First-principles data

Formula, Space group, Functional, Result
monoclinic Yb2Te4O11, No. 15, r²SCAN, Yb spin moment magnitude (with SOC) 0.86 μB; net spin moment μ_S from a spin-orbit calculation 1.83 μB per formula unit
rhombohedral RaCo3V2O8(OH)2, No. 166, r2SCAN+U, Co spin moment magnitude (with SOC) 2.55 μB; net spin moment μ_S from a spin-orbit calculation 3.00 μB per formula unit
triclinic Li2PbUBr8, No. 2, r2SCAN+U, U spin moment magnitude (with SOC) 1.83 μB; net spin moment μ_S from a spin-orbit calculation 1.90 μB per formula unit
rhombohedral SrPb2NpO6, No. 146, r²SCAN, Np spin moment magnitude (with SOC) 0.95 μB; net spin moment μ_S from a spin-orbit calculation 0.94 μB per formula unit
rhombohedral CoIr2Pd, No. 166, r²SCAN, Co spin moment magnitude (with SOC) 2.08 μB; Ir spin moment magnitude (with SOC) 0.36 μB
monoclinic In3UI2Br6, No. 12, r2SCAN+U, U spin moment magnitude (with SOC) 2.57 μB
monoclinic Cr2Rh3Ir4, No. 12, r²SCAN, Cr spin moment magnitude (with SOC) 2.51 μB; Ir spin moment magnitude (with SOC) 0.11 μB
tetragonal Zr2MnPt3Si4, No. 115, r²SCAN, Mn spin moment magnitude (with SOC) 3.01 μB